Hg3TeS2 (Cc)
functional: GW (G₀W₀@HSE06)
calculated band-gap energy: 0.16 eV

Pu7AsCl12 (R-3, #148)
functional: r2SCAN+U
calculated band-gap energy: 0.00 eV

copper pyroarsenate (Cu2As2O7) (C2/c, #15)
functional: HSE06 hybrid DFT
calculated band-gap energy: 4.20 eV

sodium copper fluoride (NaCu3F7) (C2/c, #15)
functional: HSE06 hybrid DFT
calculated band-gap energy: 4.81 eV

rubidium lithium plutonium chloride (RbLi2PuCl6) (R-3, #148)
functional: r2SCAN+rVV10
calculated band-gap energy: 1.13 eV

thallium actinium iodide (TlAcI4) (C2/m, #12)
functional: r2SCAN+rVV10
calculated band-gap energy: 2.65 eV

Sn6Te5Se (C2/m, #12)
functional: HSE06 hybrid DFT
calculated band-gap energy: 0.00 eV

AcPaSi2O8 (I-4m2, #119)
functional: r2SCAN meta-GGA
calculated band-gap energy: 2.95 eV

GeVO4 (I41md, #109)
functional: HSE06 hybrid DFT
calculated band-gap energy: 2.84 eV

Sr2Si2O5(OH)2·H2O (Fdd2, #43)
functional: r2SCAN meta-GGA
calculated band-gap energy: 5.69 eV

FeIrGa (P-62m)
functional: HSE06 hybrid DFT
calculated band-gap energy: 0.00 eV

chromium tungsten oxide (CrW3O12) (P1, #1)
functional: HSE06 hybrid DFT
calculated band-gap energy: 3.00 eV

BaTeF6 (C2/m, #12)
functional: HSE06 hybrid DFT
calculated band-gap energy: 5.65 eV

C14H15FO3S (P-1, #2)
functional: HSE06 hybrid DFT
calculated band-gap energy: 4.36 eV

SrPbMn2Cl8 (I-4m2)
functional: HSE06 hybrid DFT
calculated band-gap energy: 4.74 eV

La-Mg-Pd compound La3Mg2Pd3 (P63/mcm, #193)
functional: r2SCAN meta-GGA
calculated band-gap energy: 0.00 eV

Sc3NiZn2 (Cmmm)
functional: r2SCAN meta-GGA
calculated band-gap energy: 0.00 eV

Ni-Pt compound Ni5Pt (P-62m, #189)
functional: HSE06 hybrid DFT
calculated band-gap energy: 0.00 eV

MnO2 (I4/m)
functional: HSE06 hybrid DFT
calculated band-gap energy: 3.03 eV
experimental value: band gap = 1.3 eV (α)

C13H13BrO3 (Cc, #9)
functional: HSE06 hybrid DFT
calculated band-gap energy: 4.98 eV

cesium rubidium potassium antimonide (CsRb3K2Sb2) (P3m1, #156)
functional: HSE06 hybrid DFT
calculated band-gap energy: 0.79 eV

Cs2ReO2Cl4 (I4/mmm, #139)
functional: HSE06 hybrid DFT
calculated band-gap energy: 2.46 eV

lanthanum bismuth tin oxide (LaBiSnO6) (P-31c, #163)
functional: r2SCAN meta-GGA
calculated band-gap energy: 2.61 eV

Mn2SCl2 (P-3m1, #164)
functional: r2SCAN+rVV10
calculated band-gap energy: 2.44 eV